Relaxed structures from a DFT study of a Si vacancy near the interface of SiO2 on Si(111)

They can include metastable forms and reference structures, such as a clean host or a free molecule. Learned potentials proposed many of the starting structures, and made any amorphous part.

A periodic cell (H6O85Si181), relaxed in r2SCAN:
272
Lattice="11.5491 0 0 0 13.3358 0 -0.2515 0.7446 30.4363" pbc="T T T"
Si 9.496 3.603 0.575
Si 9.512 10.239 0.597
Si 7.525 0.158 0.655
Si 3.696 6.927 0.738
Si 11.524 6.885 0.719
Si 5.535 10.314 0.682
Si 11.382 0.234 0.775
Si 1.891 3.426 0.762
Si 5.631 3.565 0.83
Si 7.564 6.834 0.831
Si 1.765 10.32 0.824
Si 3.625 0.341 0.948
Si 7.524 9.152 1.324
Si 7.61 2.421 1.396
Si 11.405 2.477 1.466
Si 1.84 5.713 1.488
Si 9.561 5.792 1.475
Si 11.396 9.133 1.47
Si 3.679 9.152 1.527
Si 9.464 12.417 1.476
Si 5.582 12.5 1.523
Si 5.608 5.796 1.566
Si 3.769 2.5 1.782
Si 1.675 12.464 1.805
Si 7.517 9.132 3.729
Si 7.689 2.366 3.782
Si 11.46 2.454 3.844
Si 9.555 5.792 3.822
Si 1.787 5.863 3.848
Si 11.24 9.373 3.792
Si 9.625 12.189 3.798
Si 5.659 5.774 3.899
Si 3.7 9.154 3.874
Si 5.631 12.515 3.862
Si 3.761 2.513 4.064
Si 1.641 12.395 4.285
Si 9.623 1.17 4.594
Si 7.644 4.636 4.582
Si 11.458 4.689 4.644
Si 5.643 8.021 4.62
Si 9.466 8.049 4.552
Si 1.681 8.175 4.586
Si 7.582 11.342 4.57
Si 1.823 1.37 4.743
Si 5.736 1.381 4.678
Si 3.715 4.77 4.727
Si 3.74 11.37 4.706
Si 0.222 11.555 6.635
Si 7.677 4.731 6.94
Si 1.854 8.093 6.938
Si 9.575 8.104 6.915
Si 7.711 11.388 6.923
Si 5.769 1.397 7.019
Si 9.608 1.361 6.951
Si -0.045 4.74 6.99
Si 3.806 4.771 7.05
Si 5.735 8.075 6.973
Si 3.885 11.392 7.042
Si 1.89 1.457 7.077
Si 9.755 10.383 7.545
Si 9.584 3.601 7.728
Si -0.06 6.979 7.736
Si 7.666 6.969 7.741
Si 1.912 10.315 7.727
Si -0.011 0.284 7.77
Si 3.829 0.299 7.8
Si 7.688 0.26 7.756
Si 5.755 3.639 7.755
Si 1.883 3.672 7.82
Si 3.79 7 7.758
Si 5.814 10.285 7.783
Si 9.663 10.329 9.989
Si -0.043 0.262 10.132
Si 7.676 0.264 10.109
Si 5.766 3.63 10.099
Si 9.587 3.616 10.082
Si -0.034 6.967 10.098
Si 3.805 6.97 10.108
Si 7.665 6.962 10.108
Si 1.874 10.285 10.088
Si 5.772 10.29 10.13
Si 3.828 0.294 10.161
Si 1.885 3.638 10.155
Si 7.732 9.206 10.85
Si -0.053 2.504 10.876
Si 3.837 2.547 10.893
Si 7.679 2.488 10.875
Si 5.725 5.845 10.893
Si 9.597 5.847 10.867
Si 1.889 5.86 10.918
Si -0.045 9.179 10.913
Si 3.813 9.192 10.864
Si 1.886 12.488 10.891
Si 5.756 12.506 10.933
Si 9.579 12.497 10.933
Si -0.051 2.501 13.222
Si 7.694 2.482 13.225
Si 3.851 2.564 13.238
Si 9.614 5.849 13.218
Si 3.799 9.18 13.208
Si 7.705 9.195 13.232
Si 1.868 12.464 13.237
Si 1.905 5.845 13.278
Si 5.72 5.823 13.257
Si -0.067 9.159 13.301
Si 5.744 12.504 13.298
Si 9.543 12.499 13.316
Si 1.918 1.392 13.845
Si 7.693 4.717 13.927
Si 5.746 8.076 13.919
Si 5.749 1.421 14.019
Si -0.027 4.719 14.019
Si 1.897 8.065 14.047
Si 3.803 11.378 14.034
Si 9.6 1.401 14.106
Si 9.549 8.03 14.122
Si -0.087 11.389 14.069
Si 3.799 4.752 14.178
Si 7.629 11.369 14.174
Si 1.949 1.358 16.13
Si 7.715 4.671 16.244
Si 5.718 8.057 16.244
Si 5.739 1.422 16.362
Si -0.001 4.723 16.371
Si 1.899 8.056 16.404
Si 3.761 11.357 16.385
Si 11.391 11.37 16.43
Si 9.622 1.416 16.503
Si 9.494 7.956 16.525
Si 3.793 4.741 16.626
Si 7.568 11.338 16.599
Si 3.82 13.6 17.038
Si 1.784 10.289 17.11
Si 0.083 13.63 17.062
Si 1.829 3.461 17.158
Si 5.823 3.649 17.151
Si 9.634 3.687 17.239
Si 7.459 6.799 17.16
Si -0.021 6.939 17.169
Si 7.627 13.647 17.171
Si 3.871 7.059 17.288
Si 5.577 10.159 17.279
Si 9.5 10.171 17.314
H 3.774 13.649 18.518
O 0.548 0.461 18.646
O 1.53 3.005 18.737
O 6.908 6.476 18.71
O 1.663 10.327 18.745
O 7.433 0.517 18.797
O 6.171 3.873 18.76
O 9.745 3.91 18.882
O 4.151 7.437 18.896
O 5.274 9.839 18.895
O 9.53 9.959 18.963
Si 0.188 6.827 19.5
Si 1.191 1.642 19.552
Si 6.571 5.174 19.652
H 1.233 5.845 19.872
Si 4.558 8.712 19.851
O 10.277 6.277 20.046
O 0.618 8.29 20.114
O 7.938 11.665 20.13
Si 9.537 4.828 20.215
Si 1.634 9.565 20.162
Si 8.016 13.275 20.173
O 2.522 1.096 20.284
Si 8.89 10.382 20.388
O 9.539 13.757 20.357
O 7.944 4.925 20.465
O 3.164 9.186 20.523
O 0.108 1.92 20.715
O 5.315 5.345 20.675
O 5.551 8.442 21.125
O 8.005 9.223 21.081
O 1.133 10.638 21.254
Si 10.639 0.889 21.436
O 10.059 10.746 21.42
O 7.184 13.842 21.403
O 10.143 4.163 21.538
O 4.739 1.421 21.564
Si 3.14 1.473 21.72
O -0.122 12.911 21.943
Si -0.112 11.297 22.025
Si 6.714 9.118 22.056
O 2.673 2.968 22.151
Si 5.179 5.47 22.285
Si 6 0.873 22.398
O 10.003 1.767 22.646
O 1.384 6.815 22.584
O 6.283 10.581 22.597
O 6.629 6.04 22.696
O 3.933 6.415 22.748
Si 10.406 3.332 22.884
O 2.615 13.783 22.87
H 0.6 7.225 22.956
O 5.09 4.067 23.092
O 5.523 12.937 23.239
O 0.389 3.429 23.302
O 6.558 1.96 23.441
O 7.08 8.359 23.462
Si 1.96 3.39 23.551
Si 2.548 6.337 23.61
O -0.027 10.847 23.561
Si 6 11.542 23.859
Si 6.992 6.847 24.032
O 9.621 3.973 24.125
O 2.43 4.81 24.095
Si 5.94 3.237 24.188
Si 2.245 0.707 24.437
O 2.33 2.297 24.684
O 8.384 6.286 24.67
O 0.725 13.61 24.731
O 4.79 11.028 24.79
O 7.292 11.758 24.824
O 7.165 4.021 24.864
O 2.27 10.873 24.936
H 9.84 13.07 24.886
O 2.38 7.161 25.005
Si 0.69 10.571 24.969
Si 8.597 4.717 25.095
O 5.749 6.567 25.064
O 0.557 9.006 25.291
O 4.954 2.819 25.399
O 3.294 13.236 25.365
Si 3.521 11.646 25.577
Si 11.075 13.041 25.664
Si 1.461 7.931 26.089
O -0.009 11.528 26.067
Si 7.513 11.956 26.418
O 9.077 4.589 26.635
Si 5.684 6.211 26.652
O 8.909 11.241 26.823
O 7.529 13.517 26.831
Si 5.034 3.187 26.974
O 0.341 7.108 26.953
O 10.873 13.912 27.003
O 5.719 4.654 27.074
O 7.017 6.936 27.16
O 2.455 8.596 27.184
O 6.339 11.251 27.249
O 3.733 11.413 27.167
O 4.329 6.778 27.291
O 5.877 2.049 27.736
O 3.611 3.21 27.709
O 10.6 9.342 27.767
O 1.516 1.731 27.883
O 8.429 2.384 27.882
O 10.883 3.083 27.897
Si 9.381 3.67 27.935
Si 7.272 1.291 27.977
Si 3.737 8.077 28.026
O 4.885 9.208 28.03
Si 9.266 10.23 28.03
Si 4.995 10.818 27.994
Si -0.071 1.587 28.094
O 9.455 7.01 28.073
Si 10.888 7.758 28.058
O 8.031 9.185 28.183
Si 7.95 7.575 28.273
Si 2.599 2.544 28.761
O 9.178 4.437 29.352
O 9.384 11.087 29.39
O -0.017 7.604 29.525
O 3.334 7.694 29.531
O 5.03 11.348 29.51
O 7.264 13.978 29.456
O 11.166 0.981 29.56
O 1.905 3.758 29.608
O 7.259 7.194 29.666
O 3.258 1.434 29.76
H 5.225 4.296 29.784
H 1.554 11.225 29.775

A periodic cell (H6O85Si181), relaxed in r2SCAN:
272
Lattice="11.5491 0 0 0 13.3358 0 -0.2515 0.7446 30.4363" pbc="T T T"
Si 7.685 0.175 0.649
Si 9.562 3.596 0.569
Si 5.685 10.331 0.609
Si 9.659 10.255 0.646
Si 0.077 6.899 0.731
Si 3.796 6.925 0.74
Si 0.033 0.245 0.831
Si 1.989 3.442 0.773
Si 5.697 3.581 0.828
Si 7.664 6.837 0.831
Si 1.925 10.328 0.804
Si 3.824 0.363 0.859
Si 7.658 9.158 1.309
Si 7.664 2.433 1.406
Si 11.491 2.5 1.467
Si 1.94 5.724 1.504
Si 9.655 5.788 1.476
Si 0.009 9.142 1.488
Si 3.847 9.175 1.49
Si 5.738 12.487 1.492
Si 9.621 12.458 1.479
Si 5.702 5.809 1.567
Si 3.85 2.49 1.786
Si 1.988 12.479 1.768
Si 7.718 9.13 3.718
Si 7.58 2.379 3.791
Si 11.481 2.502 3.837
Si 9.603 5.76 3.83
Si -0.006 9.158 3.845
Si 4.013 9.391 3.811
Si 5.605 12.198 3.805
Si 9.589 12.489 3.825
Si 5.698 5.826 3.892
Si 1.942 5.864 3.86
Si 3.787 2.461 4.072
Si 2.014 12.413 4.236
Si 9.549 1.378 4.614
Si -0.003 4.731 4.648
Si 7.63 4.653 4.586
Si 9.608 8.01 4.581
Si 5.789 8.079 4.593
Si 2.012 8.185 4.588
Si 7.662 11.334 4.561
Si 5.657 1.171 4.656
Si 1.817 1.369 4.736
Si 3.802 4.72 4.729
Si 11.493 11.374 4.676
Si 3.476 11.523 6.698
Si 7.6 4.723 6.944
Si 1.853 8.085 6.94
Si 5.683 8.11 6.943
Si 7.546 11.376 6.919
Si 5.668 1.34 6.996
Si 9.508 1.392 6.974
Si 11.459 4.745 6.991
Si 9.522 8.056 6.951
Si 11.358 11.379 7.013
Si 1.774 1.439 7.072
Si 3.761 4.743 7.052
Si 5.503 10.38 7.569
Si 5.692 3.59 7.74
Si 9.521 3.623 7.742
Si 7.588 6.959 7.744
Si 11.466 6.976 7.735
Si 1.755 10.296 7.745
Si 7.594 0.247 7.756
Si 3.696 0.284 7.771
Si 11.404 0.272 7.803
Si 1.813 3.656 7.819
Si 3.768 6.982 7.757
Si 9.442 10.267 7.775
Si 5.604 10.325 9.995
Si 3.729 0.274 10.142
Si 7.593 0.253 10.109
Si 5.703 3.601 10.089
Si 9.522 3.625 10.092
Si -0.079 6.961 10.1
Si 3.76 6.959 10.106
Si 7.59 6.955 10.111
Si 1.787 10.273 10.101
Si 9.493 10.276 10.132
Si 11.405 0.267 10.156
Si 1.822 3.629 10.155
Si 3.769 2.527 10.879
Si 7.619 2.478 10.876
Si 11.426 2.507 10.892
Si 5.666 5.817 10.892
Si 1.841 5.851 10.917
Si 9.537 5.856 10.867
Si 3.727 9.186 10.856
Si 7.538 9.198 10.855
Si 11.415 9.163 10.934
Si 1.794 12.48 10.891
Si 5.66 12.497 10.909
Si 9.482 12.489 10.964
Si -0.11 2.501 13.233
Si 3.793 2.548 13.228
Si 7.64 2.471 13.227
Si 9.559 5.848 13.217
Si 3.736 9.171 13.204
Si 7.581 9.186 13.236
Si 1.8 12.456 13.235
Si 1.857 5.837 13.277
Si 5.666 5.803 13.257
Si 11.418 9.146 13.314
Si 5.674 12.491 13.283
Si 9.471 12.493 13.338
Si 1.86 1.384 13.841
Si 7.643 4.706 13.928
Si 5.66 8.05 13.943
Si 5.693 1.408 14.011
Si -0.078 4.72 14.021
Si 3.739 11.369 14.027
Si 9.546 1.395 14.119
Si 9.466 8.033 14.104
Si 1.839 8.055 14.051
Si 11.4 11.38 14.071
Si 3.748 4.735 14.178
Si 7.553 11.359 14.181
Si 1.91 1.351 16.124
Si 7.682 4.662 16.245
Si 5.669 8.04 16.263
Si 5.701 1.412 16.357
Si -0.035 4.721 16.37
Si 1.863 8.046 16.409
Si 3.721 11.347 16.377
Si 11.357 11.364 16.43
Si 9.587 1.408 16.514
Si 9.444 7.957 16.511
Si 3.758 4.732 16.628
Si 7.524 11.329 16.607
Si 3.782 13.59 17.028
Si 1.75 10.281 17.11
Si 0.053 13.622 17.068
Si 1.797 3.454 17.155
Si 5.79 3.64 17.152
Si 9.606 3.679 17.238
Si 7.426 6.789 17.162
Si -0.068 6.941 17.158
Si 7.59 13.64 17.173
Si 3.831 7.045 17.31
Si 5.536 10.149 17.283
Si 9.471 10.168 17.308
H 3.736 13.631 18.508
O 0.542 13.783 18.646
O 1.512 2.994 18.735
O 6.902 6.46 18.72
O 1.65 10.32 18.745
O 7.408 0.511 18.801
O 6.144 3.862 18.76
O 9.739 3.902 18.879
O 4.122 7.422 18.917
O 5.233 9.832 18.898
O 9.545 9.957 18.957
Si 0.151 6.834 19.488
Si 1.191 1.628 19.55
Si 6.565 5.154 19.656
H 1.197 5.849 19.853
Si 4.532 8.703 19.863
O 10.243 6.281 20.038
O 0.589 8.292 20.109
O 7.948 11.654 20.112
Si 9.532 4.819 20.213
Si 1.612 9.561 20.164
Si 8.023 13.264 20.161
O 2.534 1.088 20.27
O 9.549 13.748 20.328
Si 8.895 10.371 20.379
O 7.937 4.887 20.467
O 3.138 9.176 20.537
O 0.117 1.899 20.72
O 5.32 5.335 20.689
O 8.002 9.201 21.042
O 5.539 8.449 21.132
O 1.113 10.639 21.25
Si 10.629 0.88 21.43
O 10.044 10.726 21.439
O 7.22 13.823 21.412
O 4.771 1.39 21.544
O 10.174 4.169 21.528
Si 3.171 1.462 21.698
Si 6.727 9.115 22.04
Si -0.126 11.289 22.038
O -0.15 12.903 21.964
O 2.731 2.968 22.121
Si 5.21 5.475 22.299
Si 6.032 0.869 22.396
O 9.977 1.773 22.623
O 1.43 6.883 22.58
O 6.333 10.59 22.576
O 6.667 6.043 22.69
O 3.969 6.425 22.763
Si 10.44 3.322 22.865
O 2.641 13.781 22.854
H 0.65 7.302 22.95
O 5.123 4.081 23.119
O 0.432 3.337 23.259
O 5.575 12.942 23.26
O 6.587 1.971 23.422
O 7.114 8.364 23.446
Si 2.002 3.377 23.516
Si 2.572 6.353 23.601
O -0.01 10.841 23.574
Si 6.067 11.539 23.851
O 2.409 4.819 24.045
Si 7.045 6.853 24.022
O 9.715 4.003 24.121
Si 6.004 3.25 24.189
Si 2.307 0.713 24.428
O 2.416 2.306 24.657
O 8.44 6.296 24.662
O 7.255 4.019 24.836
O 4.852 11.016 24.771
O 7.377 11.743 24.802
O 0.789 13.631 24.754
O 2.322 10.88 24.907
O 2.422 7.146 25.015
Si 0.742 10.575 24.966
H 9.905 13.119 24.966
Si 8.675 4.729 25.088
O 5.813 6.573 25.064
O 0.617 9.01 25.297
O 3.361 13.233 25.343
O 5.051 2.848 25.429
Si 3.581 11.64 25.551
Si 11.16 13.059 25.711
Si 1.51 7.927 26.094
O 0.063 11.534 26.077
Si 7.577 11.933 26.402
O 9.166 4.597 26.628
Si 5.772 6.252 26.659
O 7.52 13.49 26.831
O 8.979 11.264 26.867
Si 5.153 3.246 26.992
O 0.388 7.11 26.957
O 5.881 4.696 27.084
O 7.069 7.057 27.147
O 3.799 11.398 27.14
O 11.007 13.903 27.073
O 2.51 8.582 27.189
O 6.405 11.157 27.163
O 4.393 6.765 27.297
O 3.718 3.332 27.699
O 5.964 2.095 27.774
O 8.529 2.353 27.778
O 10.676 9.353 27.782
O 1.644 1.8 27.864
O 10.964 3.081 27.945
Si 9.455 3.654 27.92
Si 7.346 1.297 27.96
Si 3.788 8.059 28.033
Si 5.068 10.795 27.951
Si 0.07 1.607 28.133
O 9.508 7.03 28.08
Si 10.948 7.766 28.07
O 4.929 9.193 28.051
Si 9.363 10.264 28.08
Si 8.014 7.617 28.295
O 8.126 9.23 28.29
Si 2.727 2.617 28.74
O 9.197 4.393 29.345
O 9.546 11.122 29.435
O 5.179 11.376 29.443
O 7.398 14.011 29.449
O 0.05 7.598 29.532
O 3.382 7.676 29.538
O -0.153 0.994 29.616
O 1.999 3.791 29.615
O 3.461 1.514 29.688
O 7.317 7.181 29.669
H 5.258 4.331 29.787
H 1.672 11.202 29.752

A periodic cell (H6O85Si181, charge +1, net moment 1 μB), relaxed in r2SCAN:
272
Lattice="11.5491 0 0 0 13.3358 0 -0.2515 0.7446 30.4363" pbc="T T T"
Si 9.545 3.677 0.538
Si 7.598 0.241 0.628
Si 11.435 0.323 0.67
Si 3.78 0.439 0.746
Si 1.947 3.496 0.715
Si 3.744 6.96 0.73
Si 9.58 10.28 0.723
Si 5.579 10.367 0.687
Si 5.67 3.635 0.79
Si 7.6 6.892 0.845
Si 0.019 7.019 0.846
Si 1.804 10.288 0.773
Si 7.651 2.504 1.37
Si 11.454 2.546 1.413
Si 7.568 9.202 1.358
Si 1.853 12.551 1.396
Si 1.882 5.763 1.494
Si 9.602 5.86 1.487
Si 3.732 9.175 1.519
Si 9.548 12.505 1.486
Si 5.666 12.558 1.493
Si 5.65 5.844 1.576
Si 3.817 2.545 1.728
Si 11.466 9.271 1.745
Si 1.939 12.574 3.734
Si 7.634 2.48 3.753
Si 11.471 2.52 3.788
Si 9.587 5.838 3.837
Si 7.595 9.167 3.758
Si 5.669 12.538 3.834
Si 9.411 12.569 3.801
Si 1.84 5.821 3.851
Si 5.677 5.829 3.903
Si 3.753 9.145 3.861
Si 3.782 2.537 4.013
Si 11.439 9.353 4.147
Si 1.826 1.39 4.639
Si 9.569 1.401 4.622
Si 7.647 4.712 4.6
Si 5.699 8.06 4.641
Si 9.518 8.078 4.649
Si 3.752 11.369 4.626
Si 7.605 11.362 4.624
Si 5.733 1.396 4.668
Si 11.478 4.712 4.65
Si 3.763 4.765 4.732
Si 1.82 8.063 4.663
Si 11.416 11.168 6.698
Si 1.81 1.313 6.987
Si 5.71 1.337 7.01
Si 9.54 1.334 6.969
Si 7.622 4.662 6.957
Si 11.468 4.673 6.997
Si 1.857 7.97 6.998
Si 5.69 8.017 6.995
Si 9.49 7.975 7.002
Si 7.599 11.335 6.978
Si 3.743 11.35 6.981
Si 3.761 4.672 7.053
Si 11.438 13.434 7.625
Si 1.799 10.207 7.692
Si 9.525 10.203 7.733
Si 3.76 0.233 7.774
Si 7.623 0.214 7.77
Si 1.823 3.542 7.785
Si 5.708 3.559 7.77
Si 9.541 3.558 7.76
Si 3.776 6.89 7.801
Si 7.584 6.87 7.796
Si 11.453 6.898 7.77
Si 5.671 10.238 7.774
Si 11.437 13.491 10.043
Si 1.835 3.549 10.129
Si 5.717 3.561 10.115
Si 9.538 3.561 10.104
Si -0.079 6.893 10.126
Si 3.768 6.89 10.139
Si 1.796 10.217 10.072
Si 5.685 10.237 10.128
Si 9.546 10.232 10.115
Si 7.617 13.547 10.121
Si 3.764 13.567 10.141
Si 7.601 6.887 10.155
Si 11.445 2.406 10.836
Si 7.632 2.43 10.895
Si 3.785 2.476 10.892
Si 1.844 5.772 10.919
Si 5.675 5.765 10.936
Si 9.547 5.786 10.896
Si 3.739 9.124 10.861
Si 7.617 9.127 10.907
Si 11.444 9.105 10.938
Si 1.819 12.423 10.861
Si 9.517 12.438 10.942
Si 5.691 12.451 10.934
Si -0.096 2.425 13.197
Si 7.65 2.426 13.244
Si 3.804 2.505 13.241
Si 9.567 5.792 13.241
Si 3.739 9.122 13.207
Si 1.813 12.409 13.215
Si 1.861 5.774 13.28
Si 5.673 5.758 13.291
Si 7.628 9.135 13.276
Si 11.436 9.098 13.322
Si 5.693 12.453 13.302
Si 9.494 12.45 13.326
Si 1.872 1.331 13.839
Si 5.678 8.014 13.945
Si 5.702 1.368 14.031
Si -0.072 4.649 14.011
Si 7.649 4.658 13.952
Si 3.749 11.324 14.017
Si 9.562 1.347 14.117
Si 1.85 7.997 14.054
Si 9.497 7.977 14.134
Si 11.417 11.338 14.065
Si 3.751 4.69 14.196
Si 7.578 11.322 14.191
Si 1.914 1.313 16.125
Si 7.679 4.625 16.266
Si 5.678 8.015 16.266
Si 5.7 1.383 16.376
Si -0.036 4.671 16.365
Si 1.868 8.004 16.411
Si 3.723 11.311 16.366
Si 11.363 11.334 16.424
Si 9.597 1.374 16.515
Si 9.464 7.914 16.532
Si 3.756 4.704 16.643
Si 7.539 11.305 16.622
Si 3.782 13.549 17.03
Si 1.751 10.244 17.098
Si 0.06 13.59 17.076
Si 1.798 3.42 17.153
Si 5.782 3.613 17.174
Si 9.603 3.644 17.249
Si 7.433 6.761 17.167
Si -0.052 6.888 17.168
Si 7.596 13.621 17.183
Si 3.841 7.024 17.318
Si 5.542 10.129 17.279
Si 9.484 10.133 17.313
H 3.725 13.576 18.509
O 1.503 2.969 18.729
O 6.896 6.447 18.72
O 1.634 10.288 18.729
O 0.543 13.757 18.655
O 7.418 0.53 18.807
O 6.115 3.855 18.782
O 9.72 3.878 18.887
O 4.129 7.419 18.92
O 5.224 9.831 18.891
O 9.565 9.919 18.96
Si 0.144 6.798 19.505
Si 1.193 1.606 19.556
Si 6.542 5.154 19.667
H 1.18 5.815 19.902
Si 4.522 8.709 19.865
O 10.223 6.261 20.032
O 7.975 11.654 20.047
O 0.577 8.265 20.104
Si 9.507 4.802 20.217
Si 1.593 9.54 20.154
Si 8.03 13.26 20.16
O 2.547 1.083 20.264
O 9.546 13.764 20.348
Si 8.898 10.367 20.366
O 7.913 4.877 20.476
O 3.12 9.165 20.528
O 0.128 1.885 20.732
O 5.292 5.37 20.687
O 7.971 9.232 21.037
O 5.516 8.493 21.15
O 1.095 10.626 21.23
Si 10.635 0.875 21.449
O 10.03 10.724 21.442
O 7.209 13.749 21.427
O 4.784 1.382 21.539
O 10.144 4.154 21.533
Si 3.185 1.46 21.692
Si 6.705 9.173 22.046
Si -0.133 11.274 22.034
O -0.153 12.888 21.969
O 2.737 2.961 22.123
Si 5.179 5.524 22.297
Si 6.045 0.878 22.402
O 1.393 6.891 22.631
O 6.318 10.65 22.597
O 9.999 1.768 22.651
O 6.633 6.109 22.674
O 3.937 6.461 22.786
O 2.665 13.771 22.845
Si 10.438 3.327 22.875
H 0.606 7.284 23.013
O 5.109 4.122 23.103
O 0.434 3.378 23.245
O 5.588 13.006 23.346
O 6.629 2.034 23.352
O 7.106 8.427 23.448
Si 2.002 3.382 23.513
Si 2.547 6.359 23.639
O -0.008 10.805 23.564
Si 6.052 11.574 23.894
Si 7.04 6.91 24
Si 6.012 3.283 24.143
O 9.715 4.01 24.136
O 2.425 4.814 24.058
Si 2.289 0.708 24.405
O 8.448 6.346 24.599
O 2.387 2.299 24.654
O 0.763 13.617 24.67
O 7.237 4.082 24.801
O 4.833 11.04 24.808
O 2.301 10.872 24.937
O 7.347 11.745 24.873
H 9.868 13.087 24.858
Si 8.661 4.785 25.049
Si 0.719 10.573 24.975
O 5.83 6.644 25.069
O 2.376 7.121 25.073
O 0.592 9.014 25.342
O 5.069 2.831 25.376
O 3.314 13.239 25.362
Si 3.549 11.652 25.577
Si 11.116 13.073 25.616
O 0.021 11.565 26.049
Si 1.506 7.954 26.147
Si 7.539 12.027 26.458
O 9.105 4.707 26.607
Si 5.789 6.283 26.65
O 7.502 13.606 26.805
O 10.942 0.66 26.926
Si 5.098 3.27 26.929
O 5.825 4.716 27.036
O 8.945 11.393 26.962
O 0.416 7.188 27.104
O 7.123 7.013 27.164
O 2.549 8.643 27.182
O 3.756 11.428 27.173
O 4.436 6.828 27.311
O 6.37 11.32 27.293
O 3.623 3.361 27.562
O 5.895 2.154 27.778
O 8.463 2.471 27.805
O 10.925 3.182 27.807
O 10.637 9.442 27.754
Si 7.298 1.389 27.95
O 1.554 1.799 27.919
Si 9.417 3.758 27.878
Si -0.047 1.683 28.023
Si 3.814 8.114 28.037
Si 5.022 10.866 28.011
O 4.949 9.255 28.089
Si 9.321 10.322 28.107
O 9.529 7.108 28.204
Si 10.946 7.891 28.155
O 8.084 9.276 28.246
Si 8.009 7.661 28.313
Si 2.681 2.678 28.666
O 9.22 4.488 29.321
O 7.351 0.737 29.435
O 11.063 1.094 29.469
O 3.375 7.701 29.529
O 9.525 11.078 29.523
O 5.039 11.411 29.528
O 3.521 1.63 29.591
O 1.98 3.858 29.56
H 5.262 4.399 29.745
O 7.266 7.268 29.681
O 0.001 7.894 29.656
H 1.456 10.908 29.726
